Formula & System & Theory & Remark & log10 of the uptake rate ratio of Mo(110) to SiO$_{2}$ at 250 °C & log10 of the uptake rate ratio of Mo(110) to SiO$_{2}$ at 400 °C & log10 of the uptake rate ratio of Mo(110) to SiO$_{2}$ at 550 °C \\
\hline
clean Mo(110) surface versus an a-SiO$_{2}$ surface with 4.1 OH groups per nm² & initial uptake of MoO2Cl2 after the inhibitor 2,2,6,6-tetramethyl-3,5-heptanedione (enol) (100 Pa; a full layer wherever it stays), partial pressure of the precursor: 10 Pa & transition-state theory on optB88-vdW//r2SCAN+rVV10 (no better than guessing on published processes) & r2SCAN+rVV10 missed its lab check on sticking probabilities; first steps on ideal surfaces, not a film's selectivity; one patch of a glass that a learned potential made; the slab has a lower form; this approach missed its lab check on selectivity; uptake on Mo(110) may be too high; uptake on SiO2 may be too low & 5.7 & 5.4 & 5.2 \\